Relaxed structures from a DFT study of B on Si's site next to vanadium (V, which isn't a vacancy) on Si's site in SiC (P63mc)

They can include metastable forms and reference structures, such as a clean host or a free molecule. Learned potentials proposed many of the starting structures, and made any amorphous part.

A periodic cell (BC200Si198V, charge -2, net moment 2 μB), relaxed in HSE06:
400
Lattice="15.3638 0 0 -7.6819 13.3055 0 0 0 20.1123" pbc="T T T"
Si 0 0.002 0.003
Si 3.072 0.002 0.002
Si 6.145 0.001 0.001
Si 9.219 0 0.001
Si 12.292 0.002 0.004
Si -1.536 2.662 0.004
Si 1.535 2.662 0.003
Si 4.607 2.662 0.003
Si 7.682 2.662 0.001
Si 10.757 2.661 0.004
Si -3.071 5.321 0.003
Si 0 5.321 0.003
Si 3.072 5.322 0.002
Si 6.145 5.322 0.001
Si 9.219 5.322 0.001
Si -4.609 7.983 0
Si -1.535 7.982 0.002
Si 1.536 7.982 0.003
Si 4.609 7.983 0.001
Si 7.682 7.983 0
Si -6.146 10.645 0
Si -3.073 10.645 0.001
Si 0 10.644 0.001
Si 3.073 10.644 0.001
Si 6.146 10.645 0.001
C 0 0.003 1.887
C 3.073 0.003 1.886
C 6.145 0 1.886
C 9.218 0 1.884
C 12.292 0.003 1.889
C -1.535 2.662 1.886
C 1.534 2.662 1.886
C 4.607 2.661 1.887
C 7.681 2.661 1.885
C 10.758 2.66 1.889
C -3.071 5.321 1.887
C 0 5.32 1.886
C 3.072 5.322 1.886
C 6.145 5.322 1.885
C 9.218 5.322 1.885
C -4.609 7.984 1.884
C -1.534 7.982 1.886
C 1.535 7.982 1.887
C 4.609 7.983 1.885
C 7.682 7.984 1.885
C -6.145 10.645 1.884
C -3.072 10.645 1.885
C 0 10.644 1.886
C 3.072 10.644 1.885
C 6.146 10.645 1.885
Si -0.002 1.779 2.53
Si 3.067 1.778 2.526
Si 6.144 1.775 2.518
Si 9.22 1.774 2.517
Si 12.3 1.779 2.532
Si -1.533 4.431 2.53
Si 1.534 4.434 2.525
Si 4.608 4.435 2.519
Si 7.682 4.435 2.517
Si 10.756 4.435 2.519
Si -3.071 7.096 2.517
Si 0 7.089 2.526
Si 3.072 7.095 2.519
Si 6.145 7.096 2.517
Si 9.219 7.096 2.517
Si -4.609 9.758 2.516
Si -1.536 9.756 2.518
Si 1.536 9.756 2.518
Si 4.609 9.758 2.517
Si 7.682 9.758 2.517
Si -6.145 12.42 2.517
Si -3.074 12.42 2.518
Si 0 12.419 2.517
Si 3.074 12.42 2.517
Si 6.146 12.42 2.519
C -0.002 1.778 4.413
C 3.063 1.78 4.415
C 6.143 1.775 4.407
C 9.218 1.774 4.404
C 12.305 1.782 4.423
C -1.534 4.432 4.413
C 1.537 4.436 4.405
C 4.609 4.436 4.406
C 7.683 4.436 4.407
C 10.755 4.436 4.405
C -3.072 7.099 4.402
C 0 7.085 4.415
C 3.073 7.096 4.406
C 6.146 7.097 4.407
C 9.219 7.097 4.406
C -4.609 9.758 4.404
C -1.536 9.755 4.407
C 1.536 9.755 4.407
C 4.61 9.758 4.407
C 7.682 9.758 4.406
C -6.143 12.418 4.402
C -3.075 12.42 4.407
C -0.001 12.418 4.406
C 3.073 12.419 4.404
C 6.147 12.419 4.405
Si 0.003 0.005 5.031
Si 3.068 0.007 5.034
Si 6.144 0.001 5.031
Si 9.22 0.001 5.031
Si 12.293 0.006 5.033
Si 4.601 2.661 5.034
Si 7.682 2.66 5.03
Si 10.76 2.66 5.033
Si -3.067 5.323 5.031
Si 3.067 5.319 5.034
Si 6.144 5.321 5.031
Si 9.222 5.321 5.032
Si -4.606 7.983 5.029
Si -1.532 7.976 5.034
Si 1.532 7.977 5.034
Si 4.607 7.983 5.031
Si 7.683 7.984 5.031
Si -6.144 10.648 5.029
Si -3.072 10.645 5.03
Si 0 10.643 5.031
Si 3.072 10.645 5.03
Si 6.146 10.649 5.032
Si -1.515 2.674 5.102
Si 1.519 2.674 5.073
Si 0.002 5.301 5.073
C 3.062 0.014 6.915
C 6.143 0.001 6.914
C 9.219 0.001 6.914
C 12.294 0.006 6.904
C 1.452 2.719 6.941
C 4.595 2.664 6.914
C 7.68 2.662 6.913
C 10.761 2.661 6.904
C 0.007 5.221 6.941
C -3.073 5.332 6.899
C 3.075 5.324 6.913
C 6.146 5.323 6.914
C 9.221 5.323 6.915
C -4.608 7.985 6.911
C -1.53 7.967 6.915
C 1.532 7.97 6.914
C 4.61 7.983 6.914
C 7.683 7.984 6.914
C -6.144 10.645 6.911
C -3.073 10.644 6.914
C 0 10.642 6.914
C 3.072 10.642 6.913
C 6.147 10.646 6.915
C -7.674 13.301 6.899
C -1.443 2.715 6.993
Si 1.509 0.935 7.539
Si 4.601 0.893 7.541
Si 7.682 0.888 7.542
Si 10.765 0.893 7.541
Si 13.85 0.9 7.546
Si 3.028 3.547 7.541
Si 6.136 3.547 7.542
Si 9.227 3.545 7.546
B 0.049 3.577 7.544
Si 12.314 3.561 7.546
Si -1.509 6.162 7.539
Si 1.512 6.171 7.541
Si 4.603 6.206 7.543
Si 7.684 6.208 7.544
Si 10.764 6.209 7.545
Si -3.066 8.862 7.542
Si 0 8.86 7.541
Si 3.067 8.863 7.542
Si 6.145 8.873 7.544
Si 9.222 8.873 7.543
Si -4.614 11.542 7.542
Si -1.537 11.531 7.542
Si 1.537 11.531 7.542
Si 4.611 11.54 7.546
Si 7.686 11.54 7.545
C 0.134 3.626 9.239
C 13.833 0.734 9.384
C 1.536 0.886 9.43
C 4.611 0.886 9.433
C 7.68 0.886 9.434
C 10.756 0.888 9.432
C 3.1 3.549 9.432
C 6.145 3.548 9.434
C 9.191 3.547 9.435
C 12.161 3.63 9.384
C -1.538 6.209 9.43
C 1.551 6.233 9.432
C 4.611 6.211 9.434
C 7.68 6.211 9.435
C 10.742 6.237 9.435
C -3.071 8.873 9.434
C 0 8.872 9.433
C 3.072 8.87 9.434
C 6.146 8.868 9.435
C 9.219 8.871 9.434
C -4.607 11.532 9.434
C -1.536 11.532 9.434
C 1.534 11.531 9.434
C 4.594 11.509 9.435
C 7.699 11.507 9.435
V -1.491 2.687 9.909
Si 3.064 0.007 10.047
Si 1.522 2.69 10.004
Si 4.61 2.664 10.05
Si 10.75 2.677 10.046
Si 0.017 5.296 10.004
Si 3.069 5.32 10.046
Si 9.22 5.323 10.05
Si 12.277 5.328 10.047
Si -1.535 7.973 10.047
Si 1.539 7.983 10.05
Si 6.147 10.646 10.05
Si 4.62 13.294 10.046
Si 7.68 13.291 10.047
Si 6.144 0.001 10.052
Si 9.224 0.004 10.051
Si 7.674 2.662 10.053
Si 6.144 5.322 10.051
Si -4.612 7.99 10.053
Si 4.608 7.983 10.051
Si 7.683 7.984 10.052
Si -6.141 10.639 10.053
Si -3.073 10.645 10.051
Si 0 10.643 10.052
Si 3.07 10.637 10.053
C 3.072 0 11.939
C 6.145 0 11.941
C 9.218 0 11.941
C 1.529 2.665 11.92
C 4.609 2.66 11.941
C 7.679 2.659 11.943
C 10.751 2.661 11.941
C -3.075 5.326 11.942
C -0.001 5.315 11.92
C 3.072 5.322 11.939
C 6.145 5.322 11.941
C 9.218 5.322 11.941
C -4.609 7.987 11.944
C -1.537 7.983 11.939
C 1.535 7.984 11.941
C 4.608 7.983 11.941
C 7.682 7.984 11.941
C -6.143 10.643 11.944
C -3.072 10.645 11.941
C -0.001 10.644 11.941
C 3.07 10.643 11.943
C 6.145 10.644 11.941
C -7.68 13.302 11.942
C 4.607 13.303 11.941
C -1.535 2.662 12.009
Si -0.015 1.784 12.557
Si 3.06 1.781 12.553
Si 6.143 1.775 12.568
Si 9.222 1.777 12.566
Si 12.308 1.784 12.558
Si -1.535 4.417 12.557
Si 1.527 4.43 12.553
Si 4.605 4.434 12.564
Si 7.683 4.434 12.566
Si 10.76 4.432 12.563
Si -3.072 7.091 12.565
Si -0.001 7.082 12.553
Si 3.07 7.094 12.564
Si 6.145 7.096 12.566
Si 9.22 7.095 12.566
Si -4.609 9.758 12.569
Si -1.536 9.754 12.565
Si 1.535 9.755 12.568
Si 4.609 9.759 12.566
Si 7.682 9.76 12.566
Si -6.15 12.422 12.565
Si -3.076 12.421 12.565
Si 0.001 12.419 12.566
Si 3.077 12.421 12.566
Si 6.146 12.425 12.563
C 0.01 1.769 14.468
C 3.072 1.775 14.456
C 6.144 1.774 14.463
C 9.216 1.774 14.463
C 12.282 1.769 14.469
C -1.536 4.447 14.468
C 1.534 4.434 14.457
C 4.609 4.435 14.46
C 7.682 4.435 14.462
C 10.755 4.435 14.463
C -3.074 7.099 14.463
C 0 7.095 14.455
C 3.073 7.096 14.46
C 6.145 7.096 14.461
C 9.218 7.096 14.462
C -4.609 9.758 14.464
C -1.537 9.757 14.461
C 1.535 9.757 14.463
C 4.609 9.757 14.462
C 7.682 9.758 14.462
C -6.144 12.417 14.463
C -3.073 12.419 14.461
C -0.001 12.418 14.462
C 3.071 12.417 14.463
C 6.145 12.419 14.463
Si 0.001 0.003 15.081
Si 3.071 0.002 15.077
Si 6.145 0 15.08
Si 9.219 0 15.08
Si 12.29 0.003 15.081
Si -1.536 2.662 15.065
Si 1.534 2.66 15.079
Si 4.606 2.661 15.077
Si 7.682 2.66 15.08
Si 10.756 2.659 15.081
Si -3.07 5.322 15.081
Si -0.003 5.321 15.079
Si 3.068 5.32 15.077
Si 6.145 5.321 15.08
Si 9.221 5.321 15.08
Si -4.608 7.983 15.081
Si -1.535 7.981 15.077
Si 1.534 7.981 15.077
Si 4.608 7.983 15.08
Si 7.682 7.984 15.08
Si -6.145 10.646 15.081
Si -3.073 10.645 15.08
Si 0 10.644 15.08
Si 3.072 10.645 15.08
Si 6.145 10.648 15.08
C 3.073 0.001 16.968
C 6.145 0 16.969
C 9.218 0 16.97
C -1.536 2.661 16.965
C 1.538 2.662 16.97
C 4.608 2.661 16.968
C 7.681 2.662 16.97
C 10.753 2.662 16.972
C -3.074 5.323 16.972
C 0.002 5.323 16.97
C 3.072 5.322 16.968
C 6.145 5.322 16.969
C 9.218 5.322 16.97
C -4.61 7.983 16.97
C -1.536 7.983 16.968
C 1.536 7.983 16.968
C 4.609 7.983 16.969
C 7.682 7.983 16.969
C -6.146 10.644 16.97
C -3.073 10.645 16.969
C 0 10.644 16.969
C 3.073 10.644 16.97
C 6.145 10.644 16.97
C -7.682 13.304 16.972
C 4.609 13.304 16.972
Si 1.535 0.889 17.597
Si 4.608 0.888 17.597
Si 7.682 0.887 17.597
Si 10.756 0.888 17.598
Si 13.827 0.889 17.596
Si -0.001 3.548 17.596
Si 3.071 3.548 17.598
Si 6.144 3.548 17.597
Si 9.219 3.548 17.599
Si 12.293 3.547 17.596
Si -1.536 6.208 17.597
Si 1.536 6.208 17.598
Si 4.608 6.209 17.597
Si 7.682 6.209 17.597
Si 10.755 6.208 17.599
Si -3.072 8.87 17.597
Si 0 8.869 17.597
Si 3.072 8.87 17.597
Si 6.145 8.871 17.597
Si 9.218 8.871 17.597
Si -4.61 11.533 17.597
Si -1.536 11.532 17.598
Si 1.537 11.532 17.597
Si 4.609 11.532 17.599
Si 7.681 11.533 17.599
C 1.536 0.888 19.49
C 4.609 0.888 19.49
C 7.682 0.887 19.49
C 10.755 0.887 19.492
C 13.827 0.888 19.491
C 0 3.548 19.49
C 3.073 3.549 19.491
C 6.145 3.548 19.49
C 9.218 3.548 19.492
C 12.292 3.548 19.491
C -1.536 6.209 19.49
C 1.536 6.209 19.491
C 4.609 6.209 19.49
C 7.682 6.209 19.49
C 10.755 6.209 19.492
C -3.072 8.87 19.49
C 0 8.87 19.49
C 3.072 8.87 19.49
C 6.145 8.87 19.49
C 9.218 8.87 19.49
C -4.609 11.532 19.49
C -1.536 11.532 19.49
C 1.536 11.531 19.49
C 4.609 11.532 19.492
C 7.682 11.532 19.492

A periodic cell (BC200Si198V), relaxed in DD-r2SCAN (15.1% exact exchange):
400
Lattice="15.3472 0 0 -7.6736 13.291 0 0 0 20.0951" pbc="T T T"
Si 0 0.001 0
Si 3.069 0.002 0.002
Si 6.138 0 0.001
Si 9.208 0 0.001
Si 12.278 0.002 0.001
Si -1.534 2.659 0
Si 1.534 2.659 0.001
Si 4.602 2.658 0.002
Si 7.673 2.658 0.001
Si 10.744 2.658 0.001
Si -3.069 5.316 0
Si 0 5.316 0.001
Si 3.068 5.316 0.001
Si 6.138 5.316 0
Si 9.209 5.316 -0.001
Si -4.604 7.975 0
Si -1.534 7.974 0.002
Si 1.533 7.974 0.002
Si 4.603 7.974 0
Si 7.673 7.975 0
Si -6.139 10.634 0
Si -3.069 10.633 0.001
Si 0 10.633 0.001
Si 3.069 10.633 0.001
Si 6.139 10.634 -0.001
C 0 0.001 1.884
C 3.068 0.003 1.887
C 6.138 0.001 1.885
C 9.209 0.001 1.885
C 12.278 0.003 1.886
C -1.534 2.659 1.883
C 1.533 2.659 1.883
C 4.601 2.658 1.887
C 7.673 2.658 1.885
C 10.745 2.658 1.886
C -3.069 5.316 1.884
C 0 5.315 1.883
C 3.068 5.316 1.884
C 6.138 5.316 1.883
C 9.208 5.316 1.883
C -4.604 7.975 1.883
C -1.533 7.973 1.887
C 1.533 7.973 1.887
C 4.603 7.975 1.883
C 7.673 7.975 1.883
C -6.139 10.633 1.883
C -3.069 10.633 1.885
C 0 10.633 1.885
C 3.069 10.633 1.885
C 6.139 10.633 1.883
Si 0 1.775 2.517
Si 3.063 1.776 2.522
Si 6.137 1.773 2.515
Si 9.209 1.773 2.514
Si 12.284 1.776 2.521
Si -1.533 4.429 2.517
Si 1.532 4.429 2.518
Si 4.602 4.431 2.514
Si 7.673 4.431 2.512
Si 10.744 4.431 2.512
Si -3.069 7.088 2.513
Si 0 7.081 2.522
Si 3.068 7.087 2.514
Si 6.138 7.088 2.512
Si 9.208 7.089 2.512
Si -4.604 9.747 2.512
Si -1.535 9.745 2.515
Si 1.534 9.745 2.515
Si 4.604 9.747 2.512
Si 7.673 9.747 2.512
Si -6.139 12.406 2.513
Si -3.071 12.406 2.515
Si 0 12.405 2.514
Si 3.07 12.406 2.514
Si 6.139 12.406 2.513
C 0 1.773 4.404
C 3.057 1.779 4.416
C 6.136 1.774 4.405
C 9.21 1.774 4.405
C 12.289 1.779 4.416
C -1.534 4.43 4.404
C 1.533 4.43 4.403
C 4.603 4.431 4.403
C 7.673 4.431 4.402
C 10.743 4.431 4.402
C -3.07 7.089 4.402
C 0 7.075 4.416
C 3.069 7.088 4.403
C 6.139 7.089 4.402
C 9.208 7.089 4.402
C -4.604 9.747 4.402
C -1.535 9.744 4.405
C 1.534 9.744 4.405
C 4.604 9.747 4.402
C 7.673 9.747 4.402
C -6.139 12.405 4.402
C -3.072 12.407 4.405
C 0 12.405 4.404
C 3.071 12.406 4.405
C 6.139 12.405 4.402
Si 0.001 0.004 5.02
Si 3.065 0.007 5.027
Si 6.137 0.001 5.024
Si 9.209 0.001 5.023
Si 12.282 0.005 5.023
Si 4.596 2.66 5.027
Si 7.672 2.659 5.023
Si 10.749 2.66 5.023
Si -3.066 5.316 5.02
Si 3.065 5.314 5.025
Si 6.137 5.316 5.022
Si 9.209 5.317 5.022
Si -4.603 7.975 5.022
Si -1.531 7.968 5.027
Si 1.531 7.967 5.027
Si 4.602 7.973 5.022
Si 7.673 7.975 5.022
Si -6.139 10.634 5.022
Si -3.07 10.633 5.023
Si 0 10.631 5.024
Si 3.069 10.632 5.023
Si 6.139 10.634 5.022
Si -1.514 2.67 5.056
Si 1.514 2.671 5.061
Si 0.001 5.293 5.061
C 3.057 0.015 6.909
C 6.136 0.002 6.908
C 9.211 0.002 6.908
C 12.289 0.013 6.91
C 1.435 2.716 6.946
C 4.584 2.662 6.91
C 7.673 2.66 6.908
C 10.76 2.662 6.91
C 0 5.202 6.946
C -3.07 5.32 6.904
C 3.069 5.316 6.906
C 6.137 5.317 6.907
C 9.209 5.317 6.907
C -4.604 7.975 6.906
C -1.529 7.957 6.909
C 1.528 7.956 6.91
C 4.603 7.973 6.907
C 7.673 7.975 6.907
C -6.139 10.634 6.906
C -3.07 10.633 6.908
C 0 10.63 6.908
C 3.07 10.632 6.908
C 6.14 10.634 6.907
C -7.671 13.29 6.904
C -1.438 2.714 6.952
Si 1.514 0.928 7.528
Si 4.597 0.891 7.532
Si 7.672 0.887 7.534
Si 10.748 0.889 7.531
Si 13.839 0.917 7.506
Si 3.021 3.546 7.529
Si 6.128 3.545 7.533
Si 9.214 3.546 7.533
B 0.011 3.551 7.481
Si 12.318 3.552 7.506
Si -1.509 6.164 7.528
Si 1.512 6.161 7.529
Si 4.598 6.199 7.533
Si 7.672 6.202 7.533
Si 10.746 6.203 7.531
Si -3.065 8.854 7.533
Si 0 8.852 7.532
Si 3.064 8.851 7.533
Si 6.137 8.86 7.533
Si 9.209 8.861 7.533
Si -4.608 11.527 7.533
Si -1.535 11.519 7.534
Si 1.535 11.518 7.534
Si 4.608 11.523 7.533
Si 7.675 11.522 7.531
C 0.036 3.565 9.305
C 13.82 0.837 9.411
C 1.538 0.882 9.423
C 4.605 0.887 9.425
C 7.673 0.886 9.425
C 10.741 0.885 9.424
C 3.069 3.547 9.423
C 6.136 3.546 9.424
C 9.204 3.545 9.425
C 12.239 3.576 9.411
C -1.537 6.208 9.423
C 1.536 6.202 9.423
C 4.603 6.202 9.425
C 7.672 6.203 9.425
C 10.739 6.209 9.424
C -3.07 8.862 9.425
C 0 8.861 9.425
C 3.069 8.858 9.424
C 6.138 8.86 9.425
C 9.207 8.86 9.424
C -4.604 11.519 9.425
C -1.535 11.519 9.425
C 1.534 11.518 9.425
C 4.603 11.515 9.425
C 7.676 11.512 9.424
V -1.501 2.678 9.947
Si 3.073 -0.001 10.042
Si 6.137 0 10.045
Si 1.535 2.655 10.022
Si 4.601 2.659 10.043
Si 7.668 2.658 10.045
Si -0.003 5.319 10.022
Si 3.068 5.316 10.044
Si 6.136 5.317 10.045
Si 9.206 5.319 10.046
Si -4.605 7.981 10.046
Si -1.534 7.979 10.042
Si 1.533 7.972 10.043
Si 4.603 7.973 10.045
Si 7.672 7.974 10.045
Si -6.134 10.63 10.046
Si -3.069 10.634 10.044
Si -0.001 10.632 10.045
Si 3.066 10.629 10.045
Si 6.139 10.63 10.046
Si 1.529 13.288 10.045
Si 10.727 2.65 10.051
Si -3.069 5.346 10.051
Si -7.648 13.277 10.051
Si 4.589 13.282 10.051
C 3.07 0 11.929
C 6.139 0 11.93
C 9.208 0 11.93
C -1.529 2.662 11.905
C 1.534 2.661 11.915
C 4.604 2.659 11.928
C 7.672 2.659 11.93
C 10.74 2.66 11.928
C -3.072 5.322 11.93
C 0.002 5.315 11.915
C 3.07 5.317 11.929
C 6.138 5.317 11.93
C 9.208 5.317 11.93
C -4.605 7.977 11.931
C -1.535 7.976 11.929
C 1.535 7.975 11.928
C 4.604 7.975 11.93
C 7.673 7.975 11.93
C -6.138 10.632 11.931
C -3.069 10.633 11.93
C 0 10.633 11.93
C 3.069 10.632 11.93
C 6.139 10.632 11.93
C -7.67 13.286 11.93
C 4.604 13.288 11.928
Si 0.016 1.767 12.545
Si 12.269 1.767 12.545
Si -1.531 4.448 12.545
Si 3.071 1.773 12.553
Si 6.137 1.772 12.559
Si 9.203 1.771 12.56
Si 1.536 4.431 12.551
Si 4.604 4.431 12.558
Si 7.672 4.431 12.559
Si 10.74 4.434 12.559
Si -3.07 7.096 12.561
Si 0.001 7.09 12.553
Si 3.069 7.089 12.558
Si 6.138 7.089 12.559
Si 9.208 7.09 12.559
Si -4.603 9.748 12.56
Si -1.534 9.748 12.559
Si 1.534 9.746 12.559
Si 4.604 9.745 12.559
Si 7.674 9.746 12.559
Si -6.133 12.401 12.561
Si -3.069 12.405 12.559
Si -0.001 12.404 12.559
Si 3.066 12.402 12.56
Si 6.14 12.401 12.559
C -0.001 1.773 14.438
C 3.068 1.773 14.444
C 6.138 1.772 14.449
C 9.208 1.772 14.449
C 12.28 1.774 14.437
C -1.535 4.43 14.438
C 1.534 4.43 14.443
C 4.604 4.431 14.448
C 7.673 4.431 14.449
C 10.743 4.431 14.447
C -3.07 7.09 14.449
C 0 7.088 14.444
C 3.069 7.089 14.448
C 6.139 7.089 14.449
C 9.208 7.089 14.449
C -4.604 9.747 14.45
C -1.535 9.747 14.449
C 1.534 9.747 14.449
C 4.604 9.747 14.449
C 7.674 9.747 14.449
C -6.138 12.405 14.449
C -3.069 12.405 14.449
C 0 12.405 14.449
C 3.069 12.405 14.449
C 6.139 12.405 14.447
Si 0 0 15.067
Si 3.07 0.001 15.07
Si 6.139 0 15.071
Si 9.207 0 15.071
Si 12.278 0 15.067
Si -1.534 2.659 15.063
Si 1.535 2.66 15.066
Si 4.603 2.659 15.069
Si 7.672 2.659 15.071
Si 10.743 2.659 15.067
Si -3.07 5.317 15.067
Si 0.001 5.317 15.066
Si 3.069 5.317 15.068
Si 6.138 5.317 15.071
Si 9.207 5.317 15.071
Si -4.605 7.976 15.072
Si -1.534 7.975 15.07
Si 1.535 7.974 15.069
Si 4.604 7.974 15.071
Si 7.673 7.975 15.071
Si -6.139 10.633 15.072
Si -3.069 10.633 15.071
Si 0 10.633 15.071
Si 3.069 10.632 15.071
Si 6.139 10.632 15.071
C -1.535 2.659 16.947
C 0 0.002 16.951
C 3.069 0.001 16.954
C 6.139 0 16.955
C 9.208 0 16.955
C 12.278 0.002 16.951
C 1.534 2.658 16.95
C 4.603 2.658 16.953
C 7.673 2.658 16.955
C 10.744 2.658 16.951
C -3.068 5.316 16.951
C -0.001 5.316 16.95
C 3.068 5.316 16.952
C 6.138 5.316 16.954
C 9.209 5.316 16.954
C -4.604 7.975 16.955
C -1.534 7.975 16.954
C 1.534 7.975 16.953
C 4.604 7.975 16.954
C 7.673 7.975 16.954
C -6.139 10.633 16.955
C -3.069 10.633 16.955
C 0 10.633 16.955
C 3.069 10.633 16.955
C 6.139 10.634 16.954
Si 1.535 0.887 17.582
Si 4.604 0.887 17.584
Si 7.673 0.886 17.585
Si 10.743 0.886 17.583
Si 13.812 0.887 17.581
Si 0 3.544 17.581
Si 3.069 3.544 17.583
Si 6.138 3.544 17.584
Si 9.209 3.544 17.583
Si 12.278 3.544 17.581
Si -1.534 6.203 17.582
Si 1.534 6.202 17.583
Si 4.603 6.202 17.583
Si 7.673 6.202 17.584
Si 10.743 6.202 17.583
Si -3.069 8.861 17.584
Si 0 8.861 17.584
Si 3.069 8.861 17.584
Si 6.138 8.861 17.584
Si 9.208 8.861 17.584
Si -4.604 11.52 17.584
Si -1.535 11.519 17.585
Si 1.534 11.519 17.585
Si 4.604 11.52 17.583
Si 7.673 11.52 17.583
C 1.534 0.887 19.472
C 4.604 0.886 19.474
C 7.673 0.886 19.474
C 10.743 0.886 19.473
C 13.812 0.887 19.471
C -0.001 3.544 19.471
C 3.068 3.544 19.472
C 6.138 3.544 19.474
C 9.209 3.544 19.473
C 12.278 3.544 19.471
C -1.535 6.202 19.472
C 1.534 6.202 19.472
C 4.603 6.202 19.473
C 7.673 6.202 19.473
C 10.744 6.202 19.472
C -3.069 8.861 19.474
C 0 8.861 19.474
C 3.068 8.861 19.474
C 6.138 8.861 19.473
C 9.208 8.861 19.473
C -4.604 11.52 19.474
C -1.535 11.519 19.474
C 1.534 11.519 19.474
C 4.604 11.52 19.473
C 7.673 11.52 19.472
